When the neutral point defect V(Sn) in Ca2SnS4 [Ama2, #40] (28-atom simulation cell, with respect to the elemental phases) is calculated with PET-OMat-S (machine-learned potential), the E_f is 3.1 eV.